clean Ru(0001) surface, surface Ru atom (bonded to 9 Ru, and to N of the adsorbate; 0.2 Å above the adsorbate-free surface's top heavy atom) beside the adsorbed product of the step SiH3(NiPr2) → SiH3* + NiPr2*, coverage 0.99 per nm²
functional: r2SCAN ΔSCF on r2SCAN+rVV10 geometries
remark: its lab check passed, but had no case like this; the product may have lower forms
BE(Ru 3d5/2) relative to the Fermi edge with single-line experimental calibration: 280.05 eV
E$_{B}$(Ru 3d5/2) − E$_{B}$(substrate Ru 3d5/2): 0.06 eV
initial-state contribution to the substrate-referenced ruthenium 3d5/2 binding-energy shift: 0.12 eV
final-state contribution to the Ru 3d5/2 core-level shift relative to the substrate peak: -0.06 eV

bare RuAl (110) substrate, surface Ru atom (bonded to 6 Al and 4 Ru, and to C and O of the adsorbate; level with the adsorbate-free surface's top heavy atom) beside intact adsorbed hexafluoroacetylacetone (enol), coverage 1.00 per nm²
functional: PBEsol ΔSCF on r2SCAN+rVV10 geometries
remark: its lab check passed, but had no case like this; its calibration, in a metal, may not carry over
BE(Ru 3d5/2) relative to the Fermi edge with single-line experimental calibration: 279.05 eV